Computed values

r²SCAN+rVV10 shifted to the HSE06 gap predicts that Cs4La3NpS8 (cesium lanthanum neptunium sulfide) (R-3m) has a calculated absorption threshold measured from the band-gap energy of 0.09 eV, a direct-transition absorption onset at α = 10 × 10⁴ cm⁻¹ of 4.05 eV, an α_dir(589 nm) of 1.9 per μm and a theoretical maximum power conversion efficiency of a 0.5 μm thick solar cell from direct absorption of 21.3 %.
r²SCAN shifted to the HSE06 gap gives BiCo2GaS6 (P21/m) a calculated absorption threshold measured from the band-gap energy of 0.53 eV, a direct-transition absorption onset at α = 10 × 10⁴ cm⁻¹ of 1.96 eV, an α_dir(589 nm) of 17 per μm and a theoretical maximum power conversion efficiency of a 0.5 μm thick solar cell from direct absorption of 17.9 %.
r²SCAN shifted to the HSE06 gap gives YSc2NpO8 (yttrium scandium neptunium oxide) (Cmmm) a calculated absorption threshold measured from the band-gap energy of 0.10 eV, a direct-transition absorption onset at α = 10 × 10⁴ cm⁻¹ of 3.61 eV, an α_dir(589 nm) of 0.00 per μm and a theoretical maximum power conversion efficiency of a 0.5 μm thick solar cell from direct absorption of 7.0 %.
r²SCAN shifted to the HSE06 gap predicts that MgMnSe2 (R-3m) has a calculated absorption threshold measured from the band-gap energy of 0.50 eV, a direct-transition absorption onset at α = 10 × 10⁴ cm⁻¹ of 3.28 eV, an α_dir(589 nm) of 0.00 per μm and a theoretical maximum power conversion efficiency of a 0.5 μm thick solar cell from direct absorption of 5.6 %.
r²SCAN shifted to the HSE06 gap predicts that Sc2NiPdSb2 (scandium nickel palladium antimonide) (Pm) has a calculated absorption threshold measured from the band-gap energy of 1.01 eV, a direct-transition absorption onset at α = 10 × 10⁴ cm⁻¹ of 1.36 eV, an α_dir(589 nm) of 34 per μm and a theoretical maximum power conversion efficiency of a 0.5 μm thick solar cell from direct absorption of 1.2 %.
r²SCAN shifted to the HSE06 gap gives Cs2MoC2O4S5 (Pna21) a calculated absorption threshold measured from the band-gap energy of 0.03 eV, a direct-transition absorption onset at α = 10 × 10⁴ cm⁻¹ of 2.83 eV, an α_dir(589 nm) of 0.00 per μm and a theoretical maximum power conversion efficiency of a 0.5 μm thick solar cell from direct absorption of 12.5 %.
r²SCAN shifted to the HSE06 gap predicts that CsKTcO4 (P21/m) has a calculated absorption threshold measured from the band-gap energy of 0.05 eV, a direct-transition absorption onset at α = 10 × 10⁴ cm⁻¹ of 5.38 eV, an α_dir(589 nm) of 0.00 per μm and a theoretical maximum power conversion efficiency of a 0.5 μm thick solar cell from direct absorption of 10.6 %.
r²SCAN shifted to the HSE06 gap gives GdYCu2O2Te2 (P4mm) a calculated absorption threshold measured from the band-gap energy of 0.22 eV, a direct-transition absorption onset at α = 10 × 10⁴ cm⁻¹ of 3.22 eV, an α_dir(589 nm) of 0.00 per μm and a theoretical maximum power conversion efficiency of a 0.5 μm thick solar cell from direct absorption of 14.5 %.